First-principles data

* Sc$_{2}$CoGa (Fm$\bar{3}$m), (110) slab, 9.0 Å thin film: GGA-PBEsol (remark: not the ground state) magnetic moment per atom 0.00 μB per atom
* Pu$_{2}$Ni$_{2}$In (P4/mbm): HSEsol (remark: not the ground state) magnetic moment per atom 2.05 μB per atom
* CuV$_{2}$F$_{12}$ (P$\bar{1}$): LDA magnetic moment per atom 0.07 μB per atom
* K$_{2}$NiO$_{2}$ (I4/mmm): OFR2 magnetic moment per atom 0.40 μB per atom
* Co$_{2}$V$_{2}$O$_{7}$ (C2/m), (010) slab, 8.5 Å thin film: HSEsol magnetic moment per atom 0.55 μB per atom
* Fe$_{6}$Ga$_{2}$Al (C2/m): GGA-PBEsol magnetic moment per atom 1.47 μB per atom
* Mn2VS4 (C2/m), (001) surface, 5.2 Å film: r²SCAN magnetic moment per atom 1.29 μB per atom
* MgMnZn$_{6}$ (Amm2), (010) slab, 4.1 Å thin film: HSE magnetic moment per atom 0.57 μB per atom
* Na$_{2}$SrCoO$_{4}$ (I$\bar{4}$), (100) slab, 8.5 Å thin film: HISS magnetic moment per atom 0.38 μB per atom
* RhCo (P-3m1), (10-10) surface, 4.5 Å film: r²SCAN (remark: doubtful: this method may have relaxed the cell to another structure than the given one) magnetic moment per atom 1.58 μB per atom
* CoCu$_{8}$ (I4/mmm): r²SCAN magnetic moment per atom 0.20 μB per atom
* Y2NiF8 (C2/m): r2SCAN+rVV10 magnetic moment per atom 0.18 μB per atom
* Ca$_{3}$FeO (Pm$\bar{3}$m): GGA-PBEsol magnetic moment per atom 0.46 μB per atom
* CoPdNi3 (Imm2): GGA-PBEsol magnetic moment per atom 0.80 μB per atom
* cubic cesium hexachlororuthenate (Cs2RuCl6) (Fm-3m, #225), (110) face, slab thickness = 10.7 Å: AM05 magnetic moment per atom 0.22 μB per atom
* NbMoAl6 (C2/m), (010) surface, 7.7 Å film: HSE magnetic moment per atom 0.03 μB per atom